We ran r2SCAN+rVV10 on CuNOF₄ [P2₁/m] and found that its bulk modulus K is 48 GPa. We ran r2SCAN on Ba₃LaSi₄ [Pmm2] and found that its bulk modulus K is 38 GPa. We ran r2SCAN on Co₄Al₂O₉ [P3̄c1] and found that its bulk modulus K is 269 GPa. When Tl₂SiO₃ [Cmc2₁] is calculated with r2SCAN, the bulk modulus K is 21 GPa. When Mo₄BS₈Cl₃ [P6̄] is calculated with r2SCAN+rVV10, the bulk modulus K is 34 GPa. We ran r2SCAN on calcium magnesium dioxide [R3̄m] and found that its bulk modulus K is 136 GPa. We ran r2SCAN+rVV10 on NaLiV₂Mo₂O₁₂ [P1] and found that its bulk modulus K is 79 GPa. We ran r2SCAN on half-Heusler NaMgP and found that its bulk modulus K is 50 GPa. We ran r2SCAN on Pd₅Te₄ [Pmm2] and found that its bulk modulus K is 40 GPa. When ZnIn6SbO12 [R-3] is calculated with r2SCAN, the bulk modulus K is 154 GPa. We ran r2SCAN+rVV10 on Sr₇Bi₃O₂ [I4/mmm] and found that its bulk modulus K is 40 GPa. We ran r2SCAN+rVV10 on BaSrBiI [R3m] and found that its bulk modulus K is 23 GPa.